DFT results

- Na2Li2CaBi2 (R-3m, #166), Sn substitutional on Bi, 1/8 substitution: HSE06 theoretical widest gap in the density of states around EF 0.729 eV, theoretical HOMO-LUMO gap 0.000 eV
- Sr2MnZnO2S2 (Cm, #8): HSE06 theoretical widest gap in the density of states around EF 3.180 eV, theoretical HOMO-LUMO gap 3.180 eV, largest local spin magnetic moment μ_spin 4.384 μ_B